Simulation summary

An ordered monolayer of the carboxylic acid C9H18O2 (R-COOH → RCOO* + ½ H2, R = octyl) on bare WC(0001), ending in W was studied in optB88-vdW on rev-vdW-DF2 geometries (remark: this kind of calculation missed its lab check; at one density or more, a carboxylate has bent over, and binds through its carbon too), where its packing density with the lowest energy per molecule (out of 3.9, 4.55 and 5.47) equals 5.47 molecules/nm².

the (0001) face of α-quartz (SiO2), originally adsorbate-free and capped by Si-O-Si bridges, with 1.4 × 10¹⁴ O atoms/cm² each replaced by 2 Cl (1.44 nm² surface cell) was studied in r2SCAN+rVV10 (remark: a rebuilt layer, which a real surface needn't reach), where its mean Bader charge before the modification (lifted surface Si bonded to 1 Cl of the added atoms) equals 3.35 e, its mean Bader charge after the modification (lifted surface Si bonded to 1 Cl of the added atoms) equals 3.29 e, its mean length of the intact back bonds to O before the modification (lifted surface Si bonded to 1 Cl of the added atoms) equals 1.606 Å and its mean length of the intact back bonds to O after the modification (lifted surface Si bonded to 1 Cl of the added atoms) equals 1.624 Å.